Simulation summary

- W(110) (clean surface), methoxo(methyl)bis(methylcyclopentadienyl)hafnium adsorbed on a full inhibitor layer of butanethiol (bound by BuSH → C4H9S* + ½ H2; 6.1 per nm²), less one molecule per cell,, cell footprint 1.48 nm², gas pressure set to 10 Pa: transition-state theory on rev-vdW-DF2//r2SCAN+rVV10 (remark: not checked against measurements; the reference layer relaxed to a lower form; with estimated vibrations) log10 of the equilibrium fractional coverage by the intact molecule, ignoring reactions (250 °C) -9.7
- surface-chlorinated (1̄11)-oriented monoclinic HfO₂ carrying 2.3 terminally bound and 6.9 bridge-bonded Cl per nm², reaction Cl* + aniline → NHPh* + HCl, cell footprint 1.31 nm², gas pressure set to 10 Pa: transition-state theory on optB88-vdW//r2SCAN+rVV10 (remark: r2SCAN+rVV10 missed its lab check on sticking probabilities; a lower path may exist; includes the strain of a crowded layer; the saddle may be that of another motion) Arrhenius activation energy of the reaction from the adsorbed state (250 °C) 1.51 eV, log10 of the rate constant of the reaction from the adsorbed state in s⁻¹ (250 °C) -3.3, log10 of the reverse rate constant in s⁻¹ (250 °C) 6.6, log10 of the reaction probability per collision (250 °C) -14.2
- Cu(100) (clean surface), reaction HfCp(NMe2)3 → Hf(C5H5)(NMe2)2* + NMe2* (HfCp(NMe2)3 = (cyclopentadienyl)tris(dimethylamido)hafnium), 1.01 nm² supercell: RPBE//r2SCAN+rVV10 (remark: r2SCAN+rVV10 missed its lab check on barriers; crowded by its periodic images) transition-state energy (relative to the separated reactants) 2.48 eV
- TiN(111), with a full layer of O in the places of the next N, and H on one O in three, carrying the product of O-H* + MoCp2H2 → O-MoH(C5H5)2* + H2, reaction MoH(C5H5)2* + H2 → MoH2(C5H5)* + CpH, cell footprint 0.93 nm², gas pressure set to 10 Pa: transition-state theory on optB88-vdW//r2SCAN+rVV10 (remark: not checked against measurements; from a constrained structure, not a true saddle; the precursor's own reaction is doubtful; the reference surface relaxed to a lower form; with estimated vibrations) log10 of the rate constant of the reaction from the adsorbed state in s⁻¹ (250 °C) -1.5
- amorphous SiO₂ with 4.1 OH/nm², bis(1-dimethylamino-2-propoxo)nickel adsorbed on a full inhibitor layer of (dimethylamino)trimethylsilane (bound by SiMe3(NMe2) + H* → SiC3H9* + C2H7N; 2.8 per nm²), cell footprint 1.45 nm², gas pressure set to 10 Pa: transition-state theory on HSE06-D3(BJ)//r2SCAN+rVV10 (remark: not checked against measurements; crowded by its periodic images; one patch of a glass that a learned potential made; the slab has a lower form; with estimated vibrations) log10 of the equilibrium fractional coverage by the intact molecule, ignoring reactions (250 °C) -9.4
- Ru(0001) (clean surface), HfCl4 adsorbed on a full inhibitor layer of 1,3-diisopropylimidazol-2-ylidene (bound by IiPr → C9H15N2* + ½ H2; 1.9 per nm²), cell footprint 1.57 nm², gas pressure set to 10 Pa: transition-state theory on r2SCAN+rVV10 (remark: not checked against measurements; with estimated vibrations) log10 of the equilibrium fractional coverage by the intact molecule, ignoring reactions (250 °C) -8.7
- amorphous Al₂O₃ with 7.2 OH/nm², MoCl5 adsorbed on a full inhibitor layer of pinacolborane (bound by HBpin + H* → BC6H12O2* + H2; 2.7 per nm²), 1.11 nm² supercell: rev-vdW-DF2//r2SCAN+rVV10 (remark: not checked against measurements; one patch of a glass that a learned potential made; the slab has a lower form) molecular adsorption energy (negative if bound) -0.61 eV
- bare TiSi₂ (C54) (001), reaction [C5H7O2]* + Hf(NMe2)4 → NMe2* + [C5H7O2]Hf(NMe2)3* (Hf(NMe2)4 = tetrakis(dimethylamido)hafnium) at a full inhibitor layer of acetylacetone (enol) (bound by Hacac → C5H7O2* + H*; 2.6 per nm²), cell footprint 1.57 nm², gas pressure set to 10 Pa: transition-state theory on rev-vdW-DF2//r2SCAN+rVV10 (remark: not checked against measurements; from a constrained structure, not a true saddle; the slab has a lower form; with estimated vibrations) log10 of the rate constant of the reaction from the adsorbed state in s⁻¹ (250 °C) -10.5
- disordered RuO2 layer on Ru(0001), with 3.8 OH per nm² (a model of ruthenium's native oxide), carrying the product of MoCl5 → MoCl4* + Cl*, H2 adsorbed, cell footprint 1.57 nm², gas pressure set to 10 Pa: transition-state theory on r2SCAN+rVV10 (remark: not checked against measurements; a structure isn't fully relaxed; one patch of a glass that a learned potential made; the precursor's own reaction is doubtful) log10 of the equilibrium fractional coverage by the intact molecule, ignoring reactions (250 °C) -7.6
- wurtzite CoO(0001) with 5.7 bridging OH per nm² (a model of cobalt's native oxide), reaction Ru(tmm)(CO)3 → C7H5O3Ru* + H* (by C-H scission; Ru(tmm)(CO)3 = tricarbonyl(trimethylenemethane)ruthenium) at a full inhibitor layer of ethanol (bound by EtOH + OH* → C2H5O* + H2O; 5.7 per nm²), 1.40 nm² cell: rev-vdW-DF2//r2SCAN+rVV10 (remark: not checked against measurements; an unconfirmed saddle; the inhibitors move aside, over an unknown barrier; this method nearly closes the oxide's gap) transition-state energy (relative to the separated reactants) 2.58 eV, activation barrier (from the adsorbed state) 2.89 eV, shift of the transition-state energy by the inhibitor (inhibited less uninhibited surface, each at its best site) 2.25 eV
- bare Mo(110), bis(cyclopentadienyl)cobalt adsorbed, 1.12 nm² cell, gas at 10 Pa: transition-state theory on r2SCAN+rVV10 (remark: crowded by its periodic images; the adsorbed molecule has a nearly broken bond) log10 of the equilibrium fractional coverage by the intact molecule, ignoring reactions (250 °C) 0.0
- amorphous Si₃N₄ with 4.3×10¹⁴ cm⁻² NH₂ and 4.3×10¹⁴ cm⁻² NH, reaction N-H* + HfCp(NMe2)3 → N-Hf(C5H5)(NMe2)2* + HNMe2 (HfCp(NMe2)3 = (cyclopentadienyl)tris(dimethylamido)hafnium), 1.16 nm² supercell: HSE06-D3(BJ)//r2SCAN+rVV10 (remark: not checked against measurements; its edge-sharing tetrahedra may be unusually reactive; one patch of a glass that a learned potential made; the slab has a lower form) reaction energy (from the separated reactants to the adsorbed products) -1.14 eV, reaction energy (from the separated reactants to the separated products) -1.06 eV, desorption energy of the gaseous product 0.08 eV